DFT results

When the reaction CHNH2* → NH2* + CH* on Si-terminated ZrSi2(021) (axes c < a < b) is calculated with harmonic transition-state theory on RPBE//rev-vdW-DF2, the log10(k1/s⁻¹), forward step, T = 200 °C is -1.1, the log10(k1/s⁻¹), forward step, T = 300 °C is 1.4, the log10(k1/s⁻¹), forward step, T = 400 °C is 3.2 and the log10 of the reverse reaction rate per site in s⁻¹ at unit coverages and 300 °C is -11.9. We ran r2SCAN+rVV10 on one Al atom on a free-standing 1H-WSe2 sheet with an O impurity on one Se site of the upper surface (deposited from above, final relaxed position) and found that its atoms-in-molecules (AIM) charge on Al is 0.99 e and its distance of closest approach between Al and O atoms is 1.85 angstrom. When CH3O* → CH3* + O* on Al/Ni-terminated NiAl(110) is calculated with rev-vdW-DF2 (remark: this method missed its lab check), the Ea from the adsorbed reactant is 1.46 eV. When the etch step (*Ge)2(*GeH)SiH + HCl(g) → (*Ge)(*GeH)SiHCl + *GeH (HCl breaking the Si-Ge back bond; Ge in place of three of the site's Si neighbours) on dimer-reconstructed Si(100)-(2×1) surface with each dimer atom capped by one H (simulation cell with a 1.18 nm² cross-section parallel to the surface) is calculated with r2SCAN+rVV10 (remark: not checked against measurements), the adsorption energy of the reactant in the initial state, negative when bound is -0.17 eV and the E_rxn at the lowest-energy site found, separated reactants → product is -0.12 eV. When the reaction Pt(MeCp)(CH3)3* → Pt(CH3)3* + (MeCp)* on Pt(111) is calculated with harmonic transition-state theory on RPBE//rev-vdW-DF2 (remark: the reactant is unbound in this method, so this means little), the log10(k1/s⁻¹), forward step, T = 200 °C is 6.4, the log10(k1/s⁻¹), forward step, T = 300 °C is 7.5 and the log10(k1/s⁻¹), forward step, T = 400 °C is 8.3. We ran ωB97X-D3(BJ) on gaseous P(O)H⁺ (doublet, cation of: hydridooxophosphorus) and found that its energy of zero-point vibrations is 0.237 eV. When the Σ21 (4-21)[11-2] symmetric tilt grain boundary in L12 Al3Sc is calculated with DFT-r2SCAN (remark: not checked against measurements), the work of separation of the interface is 2.17 J/m^2. When a surface Mo atom (bonded to O and 10 Mo, and to C of the adsorbate; 1.0 Å below the adsorbate-free surface's top heavy atom) beside reacted GaEt3 (split into C4H10Ga (on O) and C2H5 (on Mo)) on O(2×1)/Mo(110) with threefold-hollow adsorption at θ_O = 0.5 (adsorption density 0.89 nm⁻²) is calculated with r2SCAN+rVV10 (remark: other products may be lower), the bond distance R(Mo–O) is 2.07 angstrom, the length of the shortest molybdenum–molybdenum bond is 2.56 angstrom, the longest Mo–Mo bond length is 3.25 angstrom and the Mo–C bond length to the adsorbate is 2.30 angstrom.